| Compound | Symmetry | Method | Volume per atom [A^3/atom] |
|---|---|---|---|
| ordered Ge0.125Si0.875 | Pm | GFN1-xTB (tight binding) | 22.3 |